First-principles data

- Co3Al2Si3O12 (space group Ia-3d): GGA-PBEsol calculated band gap 0.85 eV
- La4Cu6MnS10 (space group P-1): r2SCAN+D3 (remark: D3 may have made this false) formation energy from the elements -1.45 eV atom⁻¹
- GaVNi2 (space group Fm-3m): r²SCAN net magnetic moment μ 0.00 Bohr magnetons per atom
- TaCaO2N (space group Pmc2_1): r²SCAN cohesive energy E_coh 6.75 eV atom⁻¹